DFT results

We ran PBE on HfSiS4 (space group No. 141) (remark: doubtful: it includes the strain energy of another functional's geometry) and found that its E_f is -1.0 eV/atom.